According to G0W0 from r2SCAN + r2SCAN relaxation energies, Er on Si's site in diamond cubic Si (Fd-3m) (remark: not converged with the cell's size; a charge may not be stable; not checked against measurements; 4f levels left out) has a (+1/0) thermodynamic transition level above the valence band edge of 0.52 eV and a (0/-1) thermodynamic transition level above the valence band edge of 0.71 eV. Measurements on Si (Fd-3m) find a defect level below the conduction band of 170 meV (for Er, donor, Er-related defect, thermal activation energy of photocurrent, junction photocurrent spectroscopy).
According to HSE06 hybrid DFT, Si on N's site in InAl7N8 (Cm) (an ordered alloy, on the 2a site with 4 Al neighbours at a mean 1.94 Å) (remark: the host's gap may be too narrow; not checked against measurements) has a (+1/0) thermodynamic transition level above the valence band edge of 1.94 eV, a (+1/0) thermodynamic transition level below the conduction band edge of 2.61 eV, a (0/-1) thermodynamic transition level above the valence band edge of 2.62 eV and a (0/-1) thermodynamic transition level below the conduction band edge of 1.93 eV.